compound; space group; functional; remark; formation enthalpy [eV atom⁻¹]
rhombohedral Sc4C2Bi; R-3m, No. 166; r²SCAN+SOC; doubtful: it includes the strain energy of another functional's geometry; -0.7
tetragonal Pt4PdZn5; P4/mmm, No. 123; r2SCAN meta-GGA; -; -0.6
orthorhombic Ta2Mo4BC3; Amm2, No. 38; PET-MAD-S 1.6 (machine-learned potential); -; 0.0
wurtz-stannite Ag2CdGeS4; -; PET-OMAD-S (machine-learned potential); -; -0.4
monoclinic Ti6C3S2; C2/m, No. 12; MACE-MPA-0 (machine-learned potential); -; -1.1
tetragonal La2YSb2; P4/mbm, No. 127; PET-OMat-S (machine-learned potential); -; -1.0
tetragonal Ta2NbO6; P42/mnm, No. 136; SCAN+rVV10; doubtful: it includes the strain energy of another functional's geometry; -2.9
monoclinic SrY2F8; C2, No. 5; TM; doubtful: it includes the strain energy of another functional's geometry; -4.2